We ran PBE+rVV10L on β-MnNi (biaxially strained by -1.2% in the (110) plane) (remark: not the ground state) and found that its D(E) averaged from about 0.4 eV below to about 0.4 eV above E_F is 0.848 states/eV per atom and its highest spin moment of any atom is 3.366 Bohr magnetons.
We ran DFT (PBEsol) on Ta4NbCr3C4 (Pm) and found that its D(E) averaged from about 0.4 eV below to about 0.4 eV above E_F is 0.547 states/eV per atom.
We ran DFT (PBEsol) on orthorhombic PtGa4 (Fmmm) and found that its D(E) averaged from about 0.4 eV below to about 0.4 eV above E_F is 0.374 states/eV per atom.
When La3FeAl2O9 (P4/mmm) (+1.6% biaxial strain in the (001) plane) is calculated with DFT (PBEsol), the D(E) averaged from about 0.4 eV below to about 0.4 eV above E_F is 0.207 states/eV per atom, the spin polarization around the Fermi energy is -65.25 %, the strain energy per atom is 6.569 meV atom⁻¹ and the average in-plane normal stress (+ tensile, − compressive) is 6.053 GPa.
When filled skutterudite LaFe4P12 (biaxially strained by +1.5% in the (001) plane) is calculated with DFT-LDA (remark: doubtful), the D(E) averaged from about 0.4 eV below to about 0.4 eV above E_F is 0.290 states/eV per atom.
We ran DFT (PBEsol) on orthorhombic niobium dioxide (Pnma) (at the lattice parameters of VO2) and found that its D(E) averaged from about 0.4 eV below to about 0.4 eV above E_F is 0.284 states/eV per atom.
We ran DFT (PBE) on monoclinic ScBAs2 (Cm) and found that its D(E) averaged from about 0.4 eV below to about 0.4 eV above E_F is 0.256 states/eV per atom.
We ran DFT (PBEsol) on monoclinic TaVS5 (P2/m) and found that its D(E) averaged from about 0.4 eV below to about 0.4 eV above E_F is 0.412 states/eV per atom.
We ran PBE+D3(BJ) on hexagonal ReMo3S8 (P-6m2) and found that its D(E) averaged from about 0.4 eV below to about 0.4 eV above E_F is 0.257 states/eV per atom.
When monoclinic Si6CSn5 (Cm) (uniaxial strain ε = +1.2% along [100]) is calculated with DFT (PBE), the D(E) averaged from about 0.4 eV below to about 0.4 eV above E_F is 0.389 states/eV per atom, the strain energy per atom is 0.344 meV atom⁻¹ and the uniaxial normal stress (compression negative) is 0.511 GPa.
We ran r2SCAN+D3(BJ) on trigonal W3NbS4Te4 (P3m1) (biaxially strained by +1.2% in the (0001) plane) (remark: doubtful) and found that its D(E) averaged from about 0.4 eV below to about 0.4 eV above E_F is 0.224 states/eV per atom.
We ran DFT-LDA on tetragonal CoNi3Si8 (P4/mmm) and found that its D(E) averaged from about 0.4 eV below to about 0.4 eV above E_F is 0.192 states/eV per atom.
When tetragonal Cr2As (P4/nmm) (biaxially strained by +2% in the (001) plane) is calculated with DFT (PBE) (remark: doubtful), the D(E) averaged from about 0.4 eV below to about 0.4 eV above E_F is 0.988 states/eV per atom and the highest spin moment of any atom is 1.519 Bohr magnetons. Experimentally, unstrained Cr2As (Cu2Sb type, P4/nmm) has an ordered moment of 0.4 μB (for Cr, M(I) site).
When monoclinic Nb2TiTaO8 (Cm) is calculated with r2SCAN meta-GGA, the D(E) averaged from about 0.4 eV below to about 0.4 eV above E_F is 0.171 states/eV per atom.
We ran DFT-LDA on NiAs-type chromium antimonide (nonmagnetic calculation) and found that its D(E) averaged from about 0.4 eV below to about 0.4 eV above E_F is 1.234 states/eV per atom.
We ran r2SCAN meta-GGA on In4Sb2STe8 (C2/m) (remark: doubtful) and found that its D(E) averaged from about 0.4 eV below to about 0.4 eV above E_F is 0.116 states/eV per atom.